Calculated properties

Crystal, Case, Functional, Remark, Mixing enthalpy ΔH_mix with respect to TiSnS2Se2 and TiSnTe2Se2 in the same 2D structure [meV per atom]
ordered TiSnTe0.5S1.5Se2, nanosheet, GGA-PBEsol, doubtful: it includes the strain energy of another functional's geometry, 0.061